Simulation summary

## Heusler LuNi2Sn (Fm-3m)
r2SCAN results
calculated bandgap energy: 0.00 eV

## Sm6OsO12 (R-3)
HSE06 results
remark: 4f levels left out
calculated bandgap energy: 1.41 eV